First-principles data

Formula	Space group	System	Method	Result	measured
EuFCl	P4/nmm	Se substituting for Cl, 1 in 8	HSE06	theoretical widest gap near the Fermi level 2.675 eV; theoretical gap between filled and empty levels 0.022 eV; net spin moment of the cell 55 μB; largest spin moment on one atom 6.802 μB	-
orthorhombic In2GaAl3Sb6	Pmm2, #25	neutral aluminum vacancy (site 2 of 2), 48-atom simulation cell	HSE06	theoretical widest gap near the Fermi level 0.744 eV; theoretical gap between filled and empty levels 0.000 eV	-
monoclinic ordered AlAs0.75Sb0.25	Cm, #8	-	HSE06	theoretical widest gap near the Fermi level 1.820 eV; theoretical gap between filled and empty levels 1.820 eV	-
monoclinic As2S5	C2/c, #15	-	HSE06+D3(BJ)	theoretical widest gap near the Fermi level 2.173 eV; theoretical gap between filled and empty levels 2.173 eV	As2S5 (amorphous): optical gap = 2.2 eV (optical absorption edge)
α-NiMoO4	C2/m	Zr substituting for Mo (site 2 of 2), 1 in 4	BEEF-vdW	theoretical widest gap near the Fermi level 0.254 eV; theoretical gap between filled and empty levels 0.254 eV	undoped NiMoO4 (C2/m): optical gap = 2.81 eV (powder, UV-Vis diffuse reflectance)
Sb2Se3	-	Bi substituting for Se (site 1 of 2) in a sheet, 1 in 18	HSE06	theoretical widest gap near the Fermi level 0.676 eV; theoretical gap between filled and empty levels 0.000 eV	-
trigonal Cd3S2Te	P3m1, #156	neutral cadmium vacancy (next to 4 S), 24-atom simulation cell	HSE06	theoretical widest gap near the Fermi level 1.461 eV; theoretical gap between filled and empty levels 0.000 eV	-
delafossite CuAlO2	R-3m	-	HSE06	theoretical widest gap near the Fermi level 3.480 eV; theoretical gap between filled and empty levels 3.480 eV	-
tetragonal LiOH	P4/nmm, #129	neutral interstitial oxygen, 48-atom simulation cell	r2SCAN+D4	theoretical widest gap near the Fermi level 4.423 eV; theoretical gap between filled and empty levels 4.423 eV	-
rhombohedral NiHgF6	R-3, #148	neutral mercury vacancy, 32-atom simulation cell	r2SCAN	theoretical widest gap near the Fermi level 1.365 eV; theoretical gap between filled and empty levels 0.000 eV	-
Cd5ZnS3Te3	Cm	-	HSE06	theoretical widest gap near the Fermi level 1.497 eV; theoretical gap between filled and empty levels 1.497 eV	-
CaAl2O4	P21/m	-	CAM-B3LYP	theoretical widest gap near the Fermi level 10.22 eV; theoretical gap between filled and empty levels 10.22 eV	-